Calculated properties

HSE06 ΔSCF predicts that a Si atom (bonded to 4 Si at 2.32 to 2.38 Å; 2.5 Å from the defect's centre; 1.4 Å into the Si from the interface) at an O vacancy with added H (charge -1; 1.1 Å into the Si from the interface) in a stack of SiO₂/Si(001) (model 2) (remark: atoms' shifts narrowly missed their lab check; one small model of the interface; the passivant doesn't stay bonded at the defect; the frozen core made Si's shifts 12% too large in test molecules) has a BE(Si 2p) − mean BE(Si 2p inside defect-free Si) of -0.60 eV. PBEsol ΔSCF on r2SCAN geometries gives a N-for-C substitution in 4H-carborundum (4H polytype, charge +1, on the C site with 4 Si at 1.88 to 1.90 Å, atom: Si with 3 C at 1.86 to 1.87 Å and 1 N at 1.91 Å, 1.9 Å from the defect) (remark: such values missed their lab check; the frozen core may make Si's shifts 10 to 20% too large) a Si 2p XPS chemical shift vs. the equivalent site in the defect-free crystal of 1.04 eV and a Si 2p BE shift referenced to the mean over Si sites in the pristine host of 1.02 eV. HSE06 ΔSCF predicts that a Si atom (bonded to 1 F at 1.60 Å and 3 C at 1.87 to 1.89 Å; bonded to the added F; 0.7 Å into the 4H-SiC from the interface at the Si face (0001) of 4H-SiC) at a Si dangling bond (backed by three C) with added F (charge 0; 0.1 Å into the amorphous SiO2 from the interface at the Si face (0001) of 4H-SiC) in a stack of SiO₂ on the {0001} faces of 4H-SiC (structural model 3) (remark: atoms' shifts narrowly missed their lab check; one small model of the interface; the frozen core made Si's shifts 12% too large in test molecules) has a shift in the silicon 2p core-electron binding energy from its mean inside the pristine 4H-SiC of 0.83 eV. HSE06 ΔSCF predicts that a Si atom (bonded to 1 O at 1.59 Å and 3 N at 1.67 to 1.93 Å; 0.0 Å from the defect's centre; 1.9 Å into the amorphous Si3N4 from the interface) at a Si dangling bond (backed by two N and one O) (charge +1; 1.9 Å into the amorphous Si3N4 from the interface) in a stack of layer of SiO₂ on top of Si₃N₄ (remark: atoms' shifts narrowly missed their lab check; one small model of the interface; the frozen core made Si's shifts 12% too large in test molecules) has an EB − ⟨EB⟩ for Si 2p (average taken inside the amorphous Si₃N₄ without the defect) of 1.50 eV. PBEsol ΔSCF on r2SCAN geometries gives a Be interstitial in elemental silicon (Si) (charge +2, atom: Si with 4 Si at 2.38 Å and 1 Be at 2.40 Å, 2.4 Å from the defect) (remark: such values missed their lab check; one k-point can split like atoms by about 0.3 eV; the frozen core may make Si's shifts 10 to 20% too large; less sure, as charge may have moved towards the hole) a Si 2p XPS chemical shift relative to the defect-free host of 0.87 eV.